{"compound": "Sc3Si4Bi3", "space_group": "P2/m, no. 10", "method": "r2SCAN+rVV10", "atomic volume [Å³/atom]": 22.8}
{"compound": "MgReO3", "space_group": "P-1, no. 2", "method": "HSE", "atomic volume [Å³/atom]": 10.6}
{"compound": "CrMn2Pd", "space_group": "Cmcm, no. 63", "method": "r²SCAN", "magnetic moment per atom [μB/atom]": 1.08}
{"compound": "scheelite-type dysprosium vanadate", "method": "r²SCAN", "ΔHf [eV per atom]": -3.29}
{"compound": "chalcopyrite magnesium silicon phosphide", "space_group": "I-42d, no. 122", "system": "start: r²SCAN", "experimental value": "band gap = 2.03 eV (chalcopyrite, 298 K, pseudodirect, E perpendicular to c, photoconductivity)", "method": "GW (G0W0 from r2SCAN)", "calculated electronic band gap [eV]": 2.34}
{"compound": "Ti2CuSn", "space_group": "I4/mmm, no. 139", "method": "r²SCAN", "maximum local moment m_max [μB]": 0.94, "saturation magnetic polarisation Js [T]": 0.00, "magnitude of the spin polarization at the Fermi level [%]": 3}
{"compound": "Ti2TaCN2", "space_group": "P-3m1, no. 164", "method": "r²SCAN", "ΔHf [eV per atom]": -1.36}
{"compound": "Sc2TiSnO6", "space_group": "P6_3/mcm, no. 193", "method": "r2SCAN+rVV10", "ΔHf [eV per atom]": -3.02}